When tetragonal O9Sb2SrTa2 in I4/mmm is calculated with a calculation of effective masses (r2SCAN on HSE06's structure, without spin-orbit coupling), the energy separation between the highest and second-highest valence bands at the VBM k-point is 0.06 eV.
When Ge is calculated with a calculation of effective masses (r2SCAN on HSE06's structure, without spin-orbit coupling), the energy separation between the highest and second-highest valence bands at the VBM k-point is 0.00 eV.
We ran a calculation of effective masses (r2SCAN on HSE06's structure, without spin-orbit coupling) on triclinic O12Y4Zr3 in P-1 and found that its energy separation between the highest and second-highest valence bands at the VBM k-point is 0.19 eV.
When cubic F6GeRb2 is calculated with a calculation of effective masses (r2SCAN on HSE06's structure, without spin-orbit coupling), the energy separation between the highest and second-highest valence bands at the VBM k-point is 0.00 eV.
We ran a calculation of effective masses (r2SCAN on HSE06's structure, without spin-orbit coupling) on Zr3SiO8 in I-42m and found that its energy separation between the highest and second-highest valence bands at the VBM k-point is 0.00 eV.
We ran r2SCAN+rVV10 on hexagonal Rb3Se2Te in P-62m and found that its energy separation between the highest and second-highest valence bands at the VBM k-point is 0.00 eV, its smallest energy separation to the next band among states near the valence band maximum is 0.00 eV and its energy separation between the VBM and the opposite-spin valence band edge is 0.00 eV.
When tetragonal AlCdGaSe4 in I-4 is calculated with a calculation of effective masses (r2SCAN on HSE06's structure, without spin-orbit coupling), the energy separation between the highest and second-highest valence bands at the VBM k-point is 0.00 eV.
We ran a calculation of effective masses (r2SCAN on HSE06's structure, without spin-orbit coupling) on cubic MgS4Zn3 in P-43m and found that its energy separation between the highest and second-highest valence bands at the VBM k-point is 0.00 eV.